Simulation summary

the Sn2Si3C4Ge(11-20) surface [P3m1, no. 156] (5.2 Å film) was studied in PET-OMat-S (machine-learned potential), where its surface energy γ equals 1.19 J m-2. The (11-20) surface of Al2AsSb [R3m] (12.7 Å film) was studied in GGA-PBEsol (remark: doubtful: it includes the strain energy of another functional's geometry), where its surface energy γ equals 0.64 J m-2. the AuSbTe2(11-20) surface [R3m, no. 160] (4.1 Å film) was studied in GGA-PBE, where its surface energy γ equals 0.22 J m-2. The (11-20) surface of HgSiN2 [P3m1] (9.4 Å film) was studied in GGA-PBE (remark: doubtful: the cells may differ in a second way, such as a distortion that only some of them made, so their differences needn't come from the stated change), where its surface energy γ equals -1.11 J m-2. the Ti3CN2(10-10) surface [P-3m1, no. 164] (10.5 Å film) was studied in MACE-MPA-0 (machine-learned potential), where its surface energy γ equals 3.18 J m-2. Within PET-OMat-S (machine-learned potential), the L10 NiAu(110) surface (4.2 Å film) is found to have a surface energy γ of 1.34 J m-2. Within PET-MAD-S 1.6 (machine-learned potential), the orthorhombic BaF2(010) surface (4.1 Å film) is found to have a surface energy γ of 0.50 J m-2. When BaF2 (Fm-3m) is measured, the surface energy is 0.28 J/m² (experimental). Within PET-OMat-S (machine-learned potential), the Ti2HfCN2(010) surface [Immm, no. 71] (8.9 Å film) is found to have a surface energy γ of 1.12 J m-2. Within PBE+D3(BJ), the fcc Ag(111) surface (7.2 Å film) is found to have a surface energy γ of 1.37 J m-2. In the lab, Ag (Fm-3m) shows a mean surface energy of 1.14 J/m² (crystal-vapour). The (001) surface of GeO2 [I41/amd] (11.4 Å film) was studied in PET-OMAD-S (machine-learned potential), where its surface energy γ equals 1.83 J m-2. the Ga2AlBi3(100) surface [I-4m2, no. 119] (4.5 Å film) was studied in GGA-PBEsol, where its surface energy γ equals 0.38 J m-2. the RuSeTe(100) surface [Pmn2_1, no. 31] (7.9 Å film) was studied in optB86b-vdW (remark: doubtful: it includes the strain energy of another functional's geometry), where its surface energy γ equals 1.35 J m-2. the SnGeSb2(110) surface [I-42d, no. 122] (8.6 Å film) was studied in GGA-PBEsol, where its surface energy γ equals 0.38 J m-2. Within EAM (force field), the FeCoNiAl(110) surface [P4mm, no. 99] (8.1 Å film) is found to have a surface energy γ of 1.59 J m-2. Within SevenNet-0 (machine-learned potential), the HfZrCN(110) surface [P4/mmm, no. 123] (9.2 Å film) is found to have a surface energy γ of 1.36 J m-2. the GeZrO4(010) surface [Cmmm, no. 65] (13.4 Å film) was studied in GGA-PBEsol, where its surface energy γ equals 1.07 J m-2. the vacancy-ordered double perovskite Cs2SnBr6(111) surface (6.2 Å film) was studied in GGA-PBEsol, where its surface energy γ equals 0.06 J m-2. the Mg3P2(11-20) surface [P-3m1, no. 164] (12.4 Å film) was studied in GGA-PBE (remark: doubtful: it includes the strain energy of another functional's geometry), where its surface energy γ equals 0.84 J m-2. the MnCo(11-20) surface [P-6m2, no. 187] (6.1 Å film) was studied in PET-OMat-S (machine-learned potential), where its surface energy γ equals 2.76 J m-2. the LiGaSe2(11-20) surface [R3m, no. 160] (12.2 Å film) was studied in GGA-PBEsol (remark: doubtful: it includes the strain energy of another functional's geometry), where its surface energy γ equals 0.24 J m-2. the FeSb2(010) surface [Pnnm, no. 58] (16.1 Å film) was studied in r²SCAN (remark: doubtful: it includes the strain energy of another functional's geometry), where its surface energy γ equals 1.12 J m-2. the hexagonal close-packed Ti(0001) surface (4.6 Å film) was studied in MS2 (remark: doubtful: it includes the strain energy of another functional's geometry), where its surface energy γ equals 2.18 J m-2. Experiment gives Ti (P63/mmc) a mean surface energy of 1.7 J/m². The (11-20) surface of MgZnO2 [R-3m] (9.1 Å film) was studied in rigid-ion Morse (force field), where its surface energy γ equals 1.97 J m-2. Within MACE-MPA-0 (machine-learned potential), the Ti2Pd3(001) surface [Cmcm, no. 63] (6.8 Å film) is found to have a surface energy γ of 1.44 J m-2. the FeCo5(11-20) surface [P-6m2, no. 187] (4.9 Å film) was studied in GGA-PBEsol, where its surface energy γ equals 2.86 J m-2. Within LDA, the Al5P4As(11-20) surface [R3m, no. 160] (3.9 Å film) (remark: doubtful: it includes the strain energy of another functional's geometry) is found to have a surface energy γ of 0.86 J m-2. The (11-20) surface of Zr2CS MAX phase [P63/mmc] (5.1 Å film) was studied in PET-OMat-S (machine-learned potential), where its surface energy γ equals 2.06 J m-2. the GaAlNP(11-20) surface [P3m1, no. 156] (3.5 Å film) was studied in PET-MAD-S 1.6 (machine-learned potential), where its surface energy γ equals 0.37 J m-2. The (001) surface of WMo2 [Fmmm] (6.7 Å film) was studied in EAM (force field), where its surface energy γ equals 2.06 J m-2. the Ca2In(010) surface [Pnma, no. 62] (10.6 Å film) was studied in r²SCAN (remark: doubtful: it includes the strain energy of another functional's geometry), where its surface energy γ equals 0.69 J m-2. Within r²SCAN, the CsCl-type LiPb(110) surface (12.4 Å film) (remark: doubtful: it includes the strain energy of another functional's geometry) is found to have a surface energy γ of 0.44 J m-2. the InGa2As3(100) surface [I-4m2, no. 119] (10.4 Å film) was studied in GGA-PBE, where its surface energy γ equals 0.52 J m-2.